Compound	Symmetry	Case	Theory	Remark	Result
YRu2Ge2	I4/mmm	r2SCAN structure	r2SCAN + Boltzmann transport with a constant mean free path	this method missed its lab check	weak-field ordinary Hall coefficient at 295 K with the magnetic field along the a axis 2.77 ×10⁻¹⁰ m³/C; low-field ordinary Hall coeff. (295 K, B ∥ c, n-type negative) 0.382 ×10⁻¹⁰ m³/C; low-field ordinary Hall constant at 295 K, averaged over field directions (positive if hole-like) 1.98 ×10⁻¹⁰ m³/C
elementary step CHCHCHC* + * → CHCHC* + CH* on Si-terminated Mo3Si(110)	-	-	RPBE//rev-vdW-DF2	-	activation energy (E_a) relative to the adsorbed reactant state 1.40 eV
Cu (copper)	Fm-3m	unsupported (111) film with a thickness of 0.62 nm, made, thickness: 3 atomic layers, adsorbate: O (ordered, top side only), coverage: 9 atoms/nm²	RPBE on rescaled r2SCAN geometries	functionals differ widely on its moments	largest local magnetic moment on any atom 0.17 μB; lowest site magnetic moment (largest moment taken as positive) 0.00 μB; sum of local magnetic moments per 7-atom cell 0.31 μB
O-vacancy defect in an a-In-Ga-O film composition of In:Ga = 3:1 (atomic)	-	180-atom supercell, sample 4	HISS + transition-state theory with r2SCAN prefactors	a learned potential made the glass; not checked against measurements; the highest saddle's energy is only estimated; corrected for the glass's own relaxation; a lower path may be missing	Arrhenius activation energy of the defect diffusivity (q = +2, 100–400 °C) 1.32 eV; log D_0 (base 10, D_0 in cm²/s) from the Arrhenius relation D = D_0 exp(-E_a/kT), q = +2, 100 to 400 °C -1.3
CH3O adlayer on Si-terminated CoSi2(111)	-	cell cross-section 1.12 nm^2	optB88-vdW//rev-vdW-DF2	not checked against measurements; the surface itself rearranges; at best metastable in rev-vdW-DF2; may be far too high, as forms that rebuild the surface were set aside	adlayer formation energy per adsorbate at 13.5 nm⁻², from CH4(g), H2O(g) and H2(g) 1.01 eV
Al(C2H5)3* on Al-terminated RuAl(100) precovered by C2H5* at 4.7 nm⁻²	-	cell cross-section 1.07 nm^2	rev-vdW-DF2	this method missed its lab check on clean surfaces; it binds differently on the clean surface	coverage-induced change in adsorption energy from the clean surface (positive if weaker) 1.00 eV
Sr(H2PO4)(H2O)7⁺ (aq)	-	square antiprismatic, singlet, ligand bound by 1 phosphoryl O, protonated at phosphoryl O ×2; ligand, in any protonation state: phosphate	ωB97M-V/SMD//B3LYP-D4 with no outer waters	-	IAO charge on Sr 1.78 e; intrinsic atomic orbital (IAO) charge of the H2PO4 ligand -0.96 e; ⟨q_IAO⟩ of the H₂O ligands 0.02 e; highest IAO charge on any H atom 0.432 e
O at an interstitial site in amorphous In-Ga-Zn oxide (In:Ga:Zn = 2:3:1 at. ratio)	-	at a site where it rests at charge 0 as a peroxide ion, with O bonded to Ga at 1.91 Å, In at 2.13 Å, and O bonded to Zn at 2.05 Å, In at 2.25 Å, In at 2.62 Å	HSE06 (relaxed in HSE06)	a learned potential made the glass; not checked against measurements, and a related check on crystals missed; one site in one model	(0/−) defect level below the bottom of the conduction band 0.76 eV; (−/2−) defect level below the bottom of the conduction band 1.40 eV; (0/2−) defect level above the top of the valence band 1.49 eV; (0/−) defect level above the top of the valence band 1.81 eV; (−/2−) defect level above the top of the valence band 1.17 eV
a-In-Ga-O (cation ratio In:Ga = 1:2)	-	In atom (bonded to 5 O; to 6 O without the defect; 3.62 Å from the defect) at an O vacancy holding one H (charge +1; as H on metal; the missing O was bonded to 4 In; nearest metals In at 2.1 Å, In at 2.2 Å, In at 2.3 Å, Ga at 3.3 Å and In at 3.6 Å)	HSE06 on r2SCAN geometries	such values missed their lab check, which had only other elements; a learned potential made the glass	C_Q (e²qQ/h) of ¹¹⁵In -401 MHz
amorphous indium gallium zinc oxide with an atomic ratio of In:Ga:Zn = 3:1:2	-	O atom (bonded to 2 In and 1 Zn at 1.93 to 2.26 Å), defect-free quenched configuration #5	r2SCAN meta-GGA	such values missed their lab check; a learned potential made the glass; the sign means little, as η is near 1	C_Q (e²qQ/h) of ¹⁷O -3.09 MHz; asymmetry parameter η of the electric field gradient tensor 0.94
Au (gold)	Fm-3m	Au-site S at the energy barrier top for 1/6[11-2] shear on (111)	r2SCAN meta-GGA	-	Bader charge of S at the site nearest the fault plane -0.34 e; nearest-neighbor distance of S on the site nearest the fault plane 2.495 Å; Bader charge on S in the bulk-like region far from the fault -0.34 e; S nearest-neighbour distance far from the fault plane 2.504 Å; defect relaxation volume away from the fault, in the bulk-like region 4.2 Å3
cubic boron monoarsenide	-	carbon-hydrogen pair (C_As–H_i), global-minimum configuration found for each charge state	HSE06 hybrid DFT	not checked against measurements	change in defect formation energy at -1.5% volumetric strain under hydrostatic deformation, charge state 0 -119 meV; change in defect formation energy at +1.5% volumetric strain under hydrostatic deformation, charge state 0 114 meV; change in defect formation energy at -2% biaxial strain in the (001) plane, most favorable orientation, charge state 0 -252 meV; change in defect formation energy at +2% biaxial strain in the (001) plane, most favorable orientation, charge state 0 220 meV; E_form(ε = -1%) − E_form(ε = 0), uniaxial σ ∥ [110], q = 0, lowest-energy orientation -104 meV; E_form(ε = +1%) − E_form(ε = 0), uniaxial σ ∥ [110], q = 0, lowest-energy orientation 11 meV
uncovered amorphous HfO2 surface	-	etch step *HfBr2 + HBr(g) → *HfBr2-Br + H (on 1 O) (HBr splitting its H-Br bond; once the site has reacted with 2 HBr), 1.19 nm^2 surface supercell	ωB97M-V//r2SCAN+rVV10	not checked against measurements; a barrierless path may exist; a higher saddle may lie on the way; one patch of a glass that a learned potential made	activation barrier from an intermediate 1.63 eV; TS energy relative to separated reactants -0.25 eV
methylated amorphous SiO2 with 2.8 × 10¹⁴ Si-CH3/cm² and 1.4 × 10¹⁴ OH/cm² (SiOCH model)	-	C6H6 adsorbed, simulation cell cross-section 1.45 nm²	r2SCAN+rVV10	one patch of a glass that a learned potential made; the slab may have a lower form	change in the cell's dipole moment on adsorption (positive if its positive end points outward) 0.08 e Å; zero-point energy correction to the adsorption energy 0.02 eV; harmonic adsorption entropy at 250 °C and 1 bar -131 J/(mol K)
polar Pca2₁ HfO2 containing Ni on 3.12% of cation sites together with compensating O-site vacancies on 1.56% of O sites	-	relaxed lattice parameters and positions (zero stress), one Hf31NiO63 SQS, no configurational averaging	r2SCAN+rVV10	not checked against measurements	unit-cell edge length a 5.228 Å; b lattice parameter 5.014 Å; c lattice parameter 5.055 Å
BH2OC(CF3)(CHC(CF3)(O))(ads) → BHOC(CF3)(CHC(CF3)(O))(ads) + H(ads) on Rh(211)	-	-	rev-vdW-DF2	this method missed its lab check	activation energy (E_a) relative to the adsorbed reactant state 0.18 eV; E_a,app (from the gas-phase reactant) -2.70 eV
Si (elemental silicon)	Fd-3m	90° Shockley partial dislocation with an Ni interstitial, Burgers vector 1/6⟨112⟩, line along ⟨110⟩, glide plane (111), core structure: glide set, with the double-period reconstruction, one defect per 15.4 Å of line	r2SCAN meta-GGA	this method missed its lab check	defect–dislocation binding energy for q = 0, positive for attraction 0.63 eV
2H-tungsten(IV) selenide	-	vacancy-hydrogen pair (V_Se–H_i), 2H stacking, experimental cell dimensions, defect charge +1, trigonal C3v configuration	HSE06 hybrid DFT	-	⟨d(H–W)⟩ over 3 W neighbors of the defect H 2.047 Å
amorphous phase of InGaZnO4 (270 K/ps quench)	-	Ga atom (neighbours O at 1.85, 1.91, 1.96 and 2.06 Å; H at 1.67 Å; nearest metal Zn at 3.05 Å; 1.67 Å from the defect) at interstitial H (charge -1; as H on metal; nearest metals Ga at 1.7 Å, In at 2.3 Å, Ga at 2.5 Å, Ga at 2.6 Å and Zn at 3.1 Å)	LAK ΔSCF on r2SCAN geometries	not checked against measurements; a learned potential made the glass; usually not the lowest form at this charge; without the cell's charged background, about 0.2 eV higher per unit of positive charge	gallium 2p core-level binding energy minus its mean value in the film without defects -0.62 eV
tetragonal yttrium dicarbide	I4/mmm	-	r2SCAN with spin–orbit coupling + Boltzmann transport	the same calculation in r2SCAN missed its lab check	ρ_a(673 K), phonon-limited 45.8 micro-ohm cm; phonon-limited electrical resistivity along c at 673 K 24.9 micro-ohm cm; direction-averaged phonon-limited resistivity at 673 K 35.8 micro-ohm cm
a single Ru adatom on Ag(100)	-	-	transition-state theory on PBEsol with r2SCAN+rVV10's prefactor	the same calculation in r2SCAN+rVV10 missed its lab check on barriers; the prefactor is assumed, and may be tenfold off	rate per path of the adatom exchange mechanism with a surface-layer atom at 25 °C 12000 s⁻¹; rate per path of the adatom exchange mechanism with a surface-layer atom at 100 °C 620000 s⁻¹; rate per path of the adatom exchange mechanism with a surface-layer atom at 250 °C 5.6e+07 s⁻¹; rate per path of the adatom exchange mechanism with a surface-layer atom at 400 °C 6.8e+08 s⁻¹
porous organosilicate glass (SiCOH) with a CH3:Si ratio of 2:3 (Si27C18O45H54 model)	-	reaction Si-CH3 + HF → Si-F + CH4 of one molecule with one Si-CH3 bond, attack at the Si of one SiO3C1 unit, 1.84 Å bond taken as typical, leaving C attached to 3 H and 1 Si at 111°, 111° and 111° to this bond	r2SCAN on r2SCAN+rVV10 geometries	barely checked against measurements; the glass is a bond-switching model; probably about 0.2 eV too low, to judge by coupled cluster on molecules	ΔE‡ (relative to the separated gas molecule and glass) 1.51 eV; E_act with respect to the molecule's most favorable state next to the bond 1.71 eV
Al substituting for Cu at the (112)[1-10] symmetric tilt grain boundary in θ-CuAl2	-	most stable site, one antisite atom per 0.83 nm²	r2SCAN meta-GGA	-	nearest-neighbor Al-Cu distance from the antisite atom 2.41 Å; nearest-neighbor Al-Al separation around the Al antisite 2.56 Å; Voronoi volume at the Al antisite site 15.1 Å3
KZrS2	R-3m	r2SCAN structure	r2SCAN + Boltzmann transport with a constant mean free path	this method missed its lab check; the lattice has imaginary phonons at 295 K in one or more functionals; so anisotropic that a polycrystal's value can lie far from the mean	apparent charge-carrier density from the modulus of the mean Hall constant at 295 K 1.77 ×10²² cm⁻³; μ_Hall/ℓ (T = 295 K, MFP ℓ in nm) 1.76 cm2/V·s